isolated Ru adatom at the B step of Ru(0001) (triangular microfacet) whose edge row has Zn in every third site / DFT (PBEsol) (remark: functionals disagree on its spin; the added element's arrangement is assumed) / first-neighbor distance to Ru at the foot of the step: 2.47 Å / q_Bader at the step foot: -0.06 e / unsigned Hirshfeld atomic spin moment at the foot of the step: 0.00 μ_B